Computed values

hybrid DFT (HSE06) gives the NbTi<sub>5</sub>C<sub>6</sub> (0 1 0) surface [C2/m, no. 12] (9.2 Å thick) a calculated VBM–CBM gap of 0.00 eV.

r2SCAN+SOC predicts that the Ga<sub>2</sub>AlNAs<sub>2</sub> (0 1 0) surface [Cm, no. 8] (5.6 Å thick) (remark: doubtful: it includes the strain energy of another functional's geometry) has a surface energy γ of 0.78 J/m².

optB88-vdW predicts that V substituting for Mo (site 6 of 7) in Ti3Mo13 [Amm2] (1 in 26) has an electronic density of states near the Fermi level (within about 0.4 eV) of 0.651 states/eV per atom.

DFT (LDA) predicts that a nitrogen substitutional on oxygen in Y<sub>2</sub>BiO<sub>2</sub> [I4/mmm, no. 139] (1 of 10 replaced) (remark: doubtful: it includes the strain energy of another functional's geometry) has a ΔE<sub>sub</sub> of 4.10 eV.